{"formula": "monoclinic HfO2(-111) fluorinated to 18.3 F atoms/nm²", "case": "C atom (bonded to O and Co; C-O 1.18 Å, C-Co 1.67 Å) of intact adsorbed CoCp(CO)2, coverage 0.76 per nm²", "xc": "r2SCAN on r2SCAN+rVV10 geometries", "remark": "the surface is metastable, as it has a lower form; a bond of the surface opens", "Bader charge of C (ground state) [e]": 0.88}